Calculated properties

| compound | symmetry | system | method | remark | result |
|---|---|---|---|---|---|
| gaseous SiCl3(NH3) | - | name: amminetrichlorosilicon | binary-encounter-Bethe (BEB) theory on G0W0 levels//ωB97X-D3(BJ) | this method missed its lab check | total electron-impact ionization cross section at the peak 17.3 Å² |
| amorphous In-Ga-Zn oxide (In:Ga:Zn = 1:2:1) | - | O atom (bonded to 2 Ga and 2 Zn at 1.83 to 2.36 Å), defect-free, quenched sample 7 | HSE06 on r2SCAN geometries | such values missed their lab check; a learned potential made the glass; the sign means little, as η is near 1 | ¹⁷O quadrupolar coupling constant C_Q 3.77 MHz |
| HfZrO4 (hafnium zirconate) | #7 | La_Hf center, total magnetic moment 2 μB for q = +1 and 1 μB for q = 0 | r²SCAN | the same atoms are lower as another defect; the host also self-traps holes; such energies were too low in their lab check | optical ionization energy (vertical) for hole detrapping from charge +1 0.93 eV |
| magnesium at the coherent interface between Ir(111) and Ru(0001) | - | solute replaces Ir, solute–interface distance 1.1 Å, concentration 1 atom per 0.77 nm², surface meshes matched 1:1, azimuthal rotation 0°, epitaxial strains in Ru of 0.5% and 0.5% | r²SCAN | not checked against measurements; an idealized interface, with no sites tried inside the Ru | segregation energy from substitutional solution in bulk iridium (negative when the solute is bound) 0.61 eV |